r2SCAN predicts that ordered Ti₂Ru₃BiSb₀.₅As₀.₅ (Cm) (biaxial ε_∥ = -3%, (001) plane) has a lattice constant a of 13.87 Å, a lattice constant b of 4.278 Å, a lattice constant c of 7.851 Å, a density of 10.22 g/cm³, a mean distance to the nearest neighbour of 2.528 Å and a shortest distance from Sb to its first shell of neighbours of 2.544 Å. r2SCAN gives WN (P63mc) (+1.6% biaxial strain in the (0001) plane) a lattice constant a of 5.820 Å, a lattice constant c of 5.687 Å, a density of 15.76 g/cm³, a mean distance to the nearest neighbour of 2.177 Å, a shortest distance from N to its first shell of neighbours of 2.158 Å and a longest distance from N to its first shell of neighbours of 2.243 Å. As measured, unstrained WN (hexagonal, P-6m2) has a density of 15940 kg/m³. PBEsol gives Ir₅CoNi₂ (I4/mmm) a lattice constant a of 5.285 Å, a lattice constant c of 7.384 Å, a density of 18.31 g/cm³ and a mean distance to the nearest neighbour of 2.627 Å. r2SCAN gives In₆N₂P₃Sb (Pm) (biaxial ε_∥ = +1%, (010) plane) a lattice constant a of 5.744 Å, a lattice constant b of 3.950 Å, a lattice constant c of 12.38 Å, a density of 5.509 g/cm³, a mean distance to the nearest neighbour of 2.374 Å and a shortest distance from Sb to its first shell of neighbours of 2.766 Å. r2SCAN gives SrCaY4O8 (Amm2) a lattice constant a of 11.00 Å, a lattice constant b of 3.333 Å, a lattice constant c of 11.07 Å, a density of 4.999 g/cm³, a mean distance to the nearest neighbour of 2.266 Å and a shortest distance from Ca to its first shell of neighbours of 2.309 Å. PBEsol gives Ga₂AlP₃ (P3m1) a lattice constant a of 3.852 Å, a lattice constant c of 18.87 Å, a density of 3.551 g/cm³ and a mean distance to the nearest neighbour of 2.357 Å. r2SCAN gives Mo2RuNiSi2 (F-43m) a lattice constant a of 11.37 Å, a density of 7.373 g/cm³ and a mean distance to the nearest neighbour of 2.437 Å. r2SCAN predicts that B₅AlP₅As (P3m1) (uniaxial [112̄0] strain of +1.5%) has a lattice constant a of 3.317 Å, a lattice constant c of 16.78 Å, a density of 3.200 g/cm³, a mean distance to the nearest neighbour of 2.013 Å, a shortest distance from Al to its first shell of neighbours of 2.214 Å and a longest distance from Al to its first shell of neighbours of 2.375 Å. HSE06 gives CuAg₅As₂S₈ (C2) a lattice constant a of 8.103 Å, a lattice constant b of 10.77 Å, a lattice constant c of 8.117 Å, a density of 4.734 g/cm³, a mean distance to the nearest neighbour of 2.311 Å and a β of the conventional cell of 90.06 °. HSE06+D3 gives C12H12N2S2 (P-1) (at 3 GPa) a lattice constant a of 6.396 Å, a lattice constant b of 6.910 Å, a lattice constant c of 6.959 Å, a density of 1.659 g/cm³, a mean distance to the nearest neighbour of 1.186 Å and a mean distance from the S site to its first shell of neighbours of 1.744 Å. r2SCAN+D3(BJ) predicts that CS₂ (Cmce) (under 3 GPa) has a lattice constant a of 5.686 Å, a lattice constant b of 5.073 Å, a density of 2.038 g/cm³, a mean distance to the nearest neighbour of 1.549 Å and a mean distance from the S site to its first shell of neighbours of 1.549 Å. As measured, CS2 (phase not stated) at ambient pressure has a density of 1.5539 g/cm³ (157.5 K). r2SCAN+D3(BJ) predicts that NbSn₂SSe₅ (P3m1) (under 1.5 GPa) has a lattice constant a of 3.671 Å, a lattice constant c of 17.91 Å, a density of 6.017 g/cm³, a mean distance to the nearest neighbour of 2.633 Å, a shortest distance from Nb to its first shell of neighbours of 2.629 Å and a longest distance from Nb to its first shell of neighbours of 2.631 Å. r2SCAN predicts that ZnAl₂SnN₄ (Pm) (biaxial ε_∥ = +2%, (001) plane) has a lattice constant a of 5.389 Å, a lattice constant b of 3.301 Å, a lattice constant c of 5.503 Å, a density of 4.988 g/cm³, a mean distance to the nearest neighbour of 1.934 Å and a shortest distance from Al to its first shell of neighbours of 1.883 Å. PBEsol predicts that ordered In₀.₂₅Al₀.₇₅P (Amm2) (biaxial ε_∥ = -1%, (100) plane) has a lattice constant a of 3.967 Å, a lattice constant b of 7.801 Å, a lattice constant c of 11.02 Å, a density of 3.113 g/cm³, a mean distance to the nearest neighbour of 2.372 Å and a shortest distance from P to its first shell of neighbours of 2.334 Å. HSE06 gives SrScF₅ (Immm) a lattice constant a of 4.080 Å, a lattice constant b of 6.986 Å, a lattice constant c of 8.698 Å, a density of 3.049 g/cm³ and a mean distance to the nearest neighbour of 2.063 Å. r2SCAN gives PdAgCuO4 (Imma) a lattice constant a of 5.607 Å, a lattice constant b of 6.176 Å, a lattice constant c of 9.570 Å, a density of 6.851 g/cm³, a mean distance to the nearest neighbour of 1.992 Å and a shortest distance from Cu to its first shell of neighbours of 1.913 Å. r2SCAN predicts that Ag₃Rh₃Ir₆Al₄ (Cm) (under 4 GPa) has a lattice constant a of 10.71 Å, a lattice constant b of 7.970 Å, a lattice constant c of 7.198 Å, a density of 13.75 g/cm³, a mean distance to the nearest neighbour of 2.554 Å and a shortest distance from Al to its first shell of neighbours of 2.478 Å. HSE06+D3 gives C₁₀H₈N₂S₂ (P2₁/c) (under 3 GPa) a lattice constant a of 8.020 Å, a lattice constant b of 6.241 Å, a lattice constant c of 8.947 Å, a density of 1.785 g/cm³, a mean distance to the nearest neighbour of 1.233 Å and a shortest distance from S to its first shell of neighbours of 1.713 Å. r2SCAN predicts that Pb₇STe₆ (R3̄m) (under 2 GPa) has a lattice constant a of 4.503 Å, a lattice constant c of 77.07 Å, a density of 8.275 g/cm³, a mean distance to the nearest neighbour of 3.168 Å, a shortest distance from Pb to its first shell of neighbours of 3.010 Å and a longest distance from Pb to its first shell of neighbours of 3.219 Å. PBEsol predicts that AuAg4 (I4/mmm) has a lattice constant a of 2.851 Å, a lattice constant c of 20.54 Å, a density of 12.50 g/cm³ and a mean distance to the nearest neighbour of 2.851 Å. r2SCAN gives TaNb2Mo3 (I4/mmm) a lattice constant a of 4.553 Å, a lattice constant c of 19.28 Å, a density of 10.88 g/cm³ and a mean distance to the nearest neighbour of 2.784 Å. r2SCAN predicts that SnGe₆Se₃S₂Te₂ (Imm2) has a lattice constant a of 3.939 Å, a lattice constant b of 5.794 Å, a lattice constant c of 30.43 Å, a density of 5.312 g/cm³, a mean distance to the nearest neighbour of 2.635 Å and a shortest distance from S to its first shell of neighbours of 2.504 Å. r2SCAN predicts that TiIrCuAl5 (P3m1) (+2% biaxial strain in the (0001) plane) has a lattice constant a of 4.284 Å, a lattice constant c of 7.857 Å, a density of 5.832 g/cm³, a mean distance to the nearest neighbour of 2.543 Å, a shortest distance from Ir to its first shell of neighbours of 2.514 Å and a longest distance from Ir to its first shell of neighbours of 2.892 Å. r2SCAN predicts that Ta2SnO6 (C2/m) (-0.8% biaxial strain in the (001) plane) has a lattice constant a of 9.936 Å, a lattice constant b of 3.822 Å, a lattice constant c of 7.502 Å, a density of 7.381 g/cm³, a mean distance to the nearest neighbour of 1.946 Å and a shortest distance from Sn to its first shell of neighbours of 2.473 Å.